First-principles data

Within r²SCAN+rVV10, P63/mmc Pm(0001) on Pnnm RuAs2(001) (remark: this method failed a lab check: work of separation) is found to have a work of separation (WoS) of 3.56 J/m2.

a Co₂Si(100) (Pnma)/Gd₃GaO₆(110) (Cmc2₁) stack was studied in r²SCAN+rVV10 (remark: this method failed a lab check: work of separation), where its work of separation (WoS) equals 1.89 J/m2.

a BeSiN₂(010) (Pna2₁)/BP(110) (F4̄3m) stack was studied in r²SCAN+rVV10, where its work of separation (WoS) equals 2.10 J/m2, its shortest distance across the interface equals 1.60 Å and its interface dipole barrier equals -1.14 eV.

a MoTe₂(0001) (P6₃/mmc)/RbLuS₂(101̄1) (R3̄m) stack, lattice match 2 was studied in r²SCAN+rVV10, where its work of separation (WoS) equals 0.213 J/m2, its shortest distance across the interface equals 3.47 Å and its interface dipole barrier equals 0.867 eV.

a GeAsSe(001) (Pnna)/HfO₂(001) (Pbca) stack was studied in r²SCAN+rVV10, where its work of separation (WoS) equals 0.371 J/m2, its shortest distance across the interface equals 2.77 Å and its interface dipole barrier equals -1.19 eV.

Within r²SCAN+rVV10, Pm-3m TlBr(110) on F-43m ZnSe(110) is found to have a work of separation (WoS) of 0.502 J/m2, a shortest distance across the interface of 2.62 Å and an interface dipole barrier of -1.17 eV.

Within r²SCAN+rVV10, an Al(100) (Fm3̄m)/HfO₂(111) (P2₁/c) stack (remark: this method failed a lab check: work of separation) is found to have a work of separation (WoS) of 0.996 J/m2.

an YSi₂(001) (I4₁/amd)/LaNi₂(100) (Fd3̄m) stack was studied in r²SCAN+rVV10, where its work of separation (WoS) equals 3.19 J/m2, its shortest distance across the interface equals 2.16 Å and its Φ(YSi₂) − Φ(LaNi₂) equals 1.15 eV.

a ThN(100) (Fm3̄m)/PbTiO₃(100) (Pm3̄m) stack was studied in r²SCAN+rVV10 (remark: this method failed a lab check: work of separation), where its work of separation (WoS) equals 2.52 J/m2.

Within r²SCAN+rVV10, a BaSiN₂(010) (Cmce)/CuInS₂(110) (I4̄2d) stack is found to have a work of separation (WoS) of 0.564 J/m2, a shortest distance across the interface of 3.29 Å and an interface dipole barrier of -2.91 eV.

P63/mmc MnTe(0001) on Pnma BaCu2S2(100), fit 3 was studied in r²SCAN+rVV10, where its work of separation (WoS) equals 0.831 J/m2, its shortest distance across the interface equals 2.32 Å and its interface dipole barrier equals 1.84 eV.

a Cu(110) (Fm3̄m)/AlGa₃N₄(010) (Cm) [wurtzite (11-20)] stack was studied in r²SCAN+rVV10 (remark: this method failed a lab check: work of separation), where its work of separation (WoS) equals 1.89 J/m2.

Within r²SCAN+rVV10, an AlInAs₂(100) (P4̄m2) [zincblende (110)]/Ba₃As₂O₈(0001) (R3̄m) stack is found to have a work of separation (WoS) of 0.239 J/m2, a shortest distance across the interface of 3.38 Å and an interface dipole barrier of 0.448 eV.

Within r²SCAN+rVV10, P63/mmc Ti(10-11) on R-3m CdCN2(01-12) (remark: this method failed a lab check: work of separation) is found to have a work of separation (WoS) of 3.08 J/m2.

an Al₂O₃(011̄2) (R3̄c)/ZnO(101̄0) (P6₃mc) stack was studied in r²SCAN+rVV10, where its work of separation (WoS) equals 1.38 J/m2, its shortest distance across the interface equals 1.86 Å and its interface dipole barrier equals -0.503 eV.

Within r²SCAN+rVV10, a LaOS(201) (Cmce)/BaSnO₃(100) (Pm3̄m) stack is found to have a work of separation (WoS) of 1.57 J/m2, a shortest distance across the interface of 1.96 Å and an interface dipole barrier of 0.348 eV.